Simulation summary

Formula, Symmetry, Case, Method, Remark, Result
additional yttrium atom in the amorphous Si2N2O matrix, -, "charge +1, Fermi level at mid-gap, mean over cells' lowest sites", DD-PBE0 on r2SCAN geometries, not checked against measurements; a learned potential made the glass; the guest binds to a flaw of the glass in some cells; the glass settled further in some cells, solution energy (against a free Y atom) -6.67 eV
4H-SiC, -, "Al_Si–v_C pair, on the hexagonal site of C and the quasi-cubic site of Si, net spin 1 μB at charge 0 and 0 μB at charge -1", DD-r2SCAN, the spin is unsure; a lower electronic state was found; such values missed their lab check, emission width at 0 K (hole capture at charge -1) 0.42 eV
adsorbate-free W(110), -, "C atom (in C8H13Pt; bonded to H, 2 C and Pt) of reacted Pt(MeCp)Me3 (split into C8H13Pt (on W) and CH3 (on W)), coverage 0.88 per nm²", PBEsol ΔSCF on r2SCAN+rVV10 geometries, not checked against measurements; other products may be lower, "core-level C 1s binding-energy shift (relative to C bonded to H, 2 C and Pt in gaseous Pt(MeCp)Me3, C-C 1.43 Å, C-Pt 2.33 Å, after adding the adsorbate-free surface's work function) -0.73 eV"
gaseous CuMe2, -, name: dimethylcopper, G0W0@ωB97X-D3(BJ)//ωB97X-D3(BJ), not checked against measurements, "binding energy of occupied level 7 (counted from the highest, with levels of like energy grouped) 11.1 eV; binding energy of occupied level 8 (counted from the highest, with levels of like energy grouped) 11.3 eV; binding energy of occupied level 9 (counted from the highest, with levels of like energy grouped) 12.1 eV; binding energy of occupied level 10 (counted from the highest, with levels of like energy grouped) 12.1 eV; binding energy of occupied level 11 (counted from the highest, with levels of like energy grouped) 13.7 eV; binding energy of occupied level 12 (counted from the highest, with levels of like energy grouped) 13.7 eV"
monoclinic As2Se3, P21/c, "Nb_As, on the 4e site with 3 Se neighbours at a mean 2.43 Å", HSE06, -, highest stable charge 2 e; lowest stable charge -2 e
amorphous ternary oxide containing gallium and zinc in a mole ratio of 5 to 1, -, "Ga atom (bonded to 5 O; 3.32 Å from the defect) at interstitial H (charge -1; as H on metal; nearest metals Ga at 1.5 Å, Ga at 2.5 Å, Ga at 2.8 Å, Ga at 2.9 Å and Ga at 2.9 Å)", r²SCAN, such values missed their lab check; a learned potential made the glass; usually not the lowest form at this charge; includes a lasting rearrangement of the glass, quadrupole coupling C_Q of ⁷¹Ga -23.1 MHz; field-gradient asymmetry η 0.48
gaseous SbH2(NiPr2), -, name: (diisopropylamido)dihydridoantimony, binary-encounter-Bethe (BEB) theory on Hartree-Fock orbitals with an ωB97M-V threshold, not checked against measurements, total electron-impact ionization cross section at 50 eV 22.3 Å²; total electron-impact ionization cross section at 70 eV 23.4 Å²; total electron-impact ionization cross section at 100 eV 22.5 Å²; total electron-impact ionization cross section at 200 eV 17.6 Å²; total electron-impact ionization cross section at 500 eV 10.2 Å²; total electron-impact ionization cross section at 1000 eV 6.12 Å²
Mo, Im-3m, "ordered alloy with W on 1 of 16 Mo sites, neutral Mo15W cell of symmetry Pm-3m, in tension along [100], other stresses relaxed", r²SCAN, -, distance between the Mo-Mo neighbours that the load stretches most (at 12.5% tensile strain) 3.572 Å; distance between the Mo-Mo neighbours that the load stretches most (at 15% tensile strain) 3.662 Å
"Si(111)(2×2) + 3.9 I/nm², adsorbed on the bare adatom–rest-atom surface", -, "reaction HI(g) → I(surface) + 1/2 H2(g), 1.53 nm² cell", HSE06//r2SCAN+rVV10, "r2SCAN+rVV10 missed its lab check on metals; a rebuilt layer, which a real surface needn't reach", mean reaction energy (from zero up to this coverage) -1.82 eV
V_As with F added near the fully strained In0.5Ga0.5As/InP(001) interface, -, 0.8 Å into the In0.5Ga0.5As from interface 1, TASK, one site in one model; shallow levels aren't counted; its depth differs with its charge, stable charge with the Fermi level at the VBM of In0.5Ga0.5As 2 e; stable charge with the Fermi level at the CBM of In0.5Ga0.5As 0.00 e
BN, -, "recoiling B atom, hexagonal BN structure, bonded to 3 N, 192-atom cell at 0 K, at r2SCAN+rVV10's lattice, kicked about 3° off [10-10], 59° from pointing at a bonded neighbour, on a line that passes 0.1 Å from the N atom 2.9 Å ahead, one trajectory after a recoil of 67.5 eV", r2SCAN molecular dynamics, -, "number of vacant B sites left 0.00; number of vacant N sites left 1; number of atoms left out of place (interstitial, shifted or on another element's site) 2; number of atoms that took a like atom's site 0.00; final distance of the struck atom from its site 0.1 Å"
"barium and molybdenum co-doped HfO2, monoclinic P21/c polymorph, 6.25% and 6.25% of cation sites respectively", -, "stress-free, one quasi-random Hf28Ba2Mo2O64 cell", HSE06 on r2SCAN+rVV10 geometries, not checked against measurements, energy relative to the polar Pca21 phase -54.5 meV per formula unit
"HfO2:Ba (Pca2₁, 6.25% cation-site substitution, 3.12% of O sites vacant for charge balance)", -, "(001) film at +2% biaxial strain, one quasi-random Hf30Ba2O62 cell, uniform polarization reversal with oxygen crossing the cation planes, through Pbcm", HSE06 on r2SCAN+rVV10 geometries, not checked against measurements, switching barrier 170.9 meV per formula unit
low quartz (SiO2), -, "B_Si–S_O pair, in its lowest form at each charge", DD-r2SCAN, not checked against measurements, relaxation volume (charge 0) 14.0 Å³
wurtzite AlN, P63mc, "Hf_Al–Si_Al pair, charge -1, spin 1/2, about Cs symmetry, nucleus: Al with 4 N at 1.88 to 1.90 Å, 5.5 Å from the atom with the most spin, mean of 2 alike", DD-PBE0 on HSE06 geometries, the isotropic part lacks core polarization, isotropic ²⁷Al hyperfine coupling a 6.72 MHz; axial ²⁷Al hyperfine coupling b (A∥ = a + 2b) 0.44 MHz
amorphous ternary oxide containing indium and zinc in a mole ratio of 5 to 1, -, "In atom (bonded to 6 O at 2.12 to 2.34 Å) (the highest in coupling of 3 such), defect-free, quenched sample 4", r²SCAN, "such values missed their lab check, which had only other elements; a learned potential made the glass", quadrupole coupling C_Q of ¹¹⁵In 216 MHz; field-gradient asymmetry η 0.79
β-Si3N4(0001) surface with 6.0 NH2/nm² and 6.0 NH/nm², -, "reaction Ta-N-H* + TiCl4 → Ta-N-TiCl3* + HCl (next cycle's ligand exchange; following N-H* + TaCl5 → N-TaCl4* + HCl and then N-TaCl4* + NH3 → N-TaCl3(NH2)* + HCl and then N-TaCl3(NH2)* + NH3 → N-TaCl2(NH2)2* + HCl and then N-TaCl2(NH2)2* + NH3 → N-TaCl(NH2)3* + HCl and then N-TaCl(NH2)3* + NH3 → N-Ta(NH2)4* + HCl; the grafted Ta is bonded to one NH of the surface), 1.50 nm² cell", HSE06-D3(BJ)//r2SCAN+rVV10 with a ωB97M-V cluster correction, not checked against measurements, "reaction energy (from the separated reactants to the separated products) -0.71 eV; reaction energy (from the separated reactants to the adsorbed products, before desorption) -0.99 eV; desorption energy of the gaseous product 0.28 eV"
amorphous ternary oxide containing indium and gallium in a mole ratio of 1 to 5, -, "In atom (bonded to 6 O at 2.16 to 2.25 Å), defect-free, quenched sample 4", r²SCAN, "such values missed their lab check, which had only other elements; a learned potential made the glass", quadrupole coupling C_Q of ¹¹⁵In -120 MHz; field-gradient asymmetry η 0.49
θ-Al2O3, C2/m, "F_O–H_i pair, charge -1, spin 1/2, on the O site with 3 Al at a mean 1.83 Å, about C1 symmetry, nucleus: O with 4 Al at 1.80 to 1.97 Å, 1.8 Å from the atom with the most spin", HSE06, this charge is never the stable one, net p spin on the atom (in its PAW sphere) 0.027 electrons
homogeneous gas-phase protolytic reaction between BBr3 and H2O2 producing BBr2OOH and HBr, -, -, transition-state theory with Eckart tunneling on PBE0-D3(BJ)//ωB97X-D3(BJ), the same calculation in ωB97M-V missed its lab check on rates, "log10 of the rate constant in cm³ molecule⁻¹ s⁻¹ (100 °C, high-pressure limit) -18.1; log10 of the rate constant in cm³ molecule⁻¹ s⁻¹ (200 °C, high-pressure limit) -17.2; log10 of the rate constant in cm³ molecule⁻¹ s⁻¹ (300 °C, high-pressure limit) -16.6; log10 of the rate constant in cm³ molecule⁻¹ s⁻¹ (400 °C, high-pressure limit) -16.2"
"Ge(100)-(2×1), with one H on each dimer atom", -, "C atom (in C4H12NSi; bonded to 2 H, N and C; one of 2 alike) of the adsorbed product of the step Ge-H* + SiH2(NEt2)2 → Ge-SiH2(NEt2)* + HNEt2, coverage 0.78 per nm²", r2SCAN+rVV10, the product may have lower forms, shortest bond length C-H 1.09 Å; longest bond length C-H 1.10 Å; bond length C-N 1.46 Å; bond length C-C 1.53 Å; height above the adsorbate-free surface's top heavy atom 4.2 Å
HfSiO4, I41/amd, "Mn_Hf, charge 0, spin 3/2, about C2v symmetry, nucleus: O with 1 Si at 1.65 Å, 1 Mn at 1.92 Å and 1 Hf at 2.37 Å, 1.92 Å from the atom with the most spin, mean of 2 alike", DD-PBE0 on HSE06 geometries, -, isotropic ¹⁷O hyperfine coupling a 3.00 MHz; axial ¹⁷O hyperfine coupling b (A∥ = a + 2b) 3.19 MHz; quadrupole coupling eQVzz/h of ¹⁷O -5.45 MHz; net spin on the atom (in its Voronoi cell) -0.006 electrons
"(In, Y) co-doped layered hexagonal AlN with 4.17% In and 4.17% Y on the cation sites, layers held flat", -, "stress-free, one quasi-random Al44In2Y2N48 cell", HSE06 on r2SCAN+rVV10 geometries, this method missed its lab check, computed band gap (counting any defect levels) 4.04 eV
Si40C44H60 model of a-SiC:H at 42 at% H, -, "reaction Si-Si + HBr → Si-Br + H-Si of one molecule with one Si-Si bond, at the bond with the lowest transition state found", rev-vdW-DF2 on r2SCAN+rVV10 geometries, "barely checked against measurements; the glass is a bond-switching model; probably about 0.2 eV too low, to judge by coupled cluster on molecules", activation barrier (from the molecule's lowest state beside the bond) 0.71 eV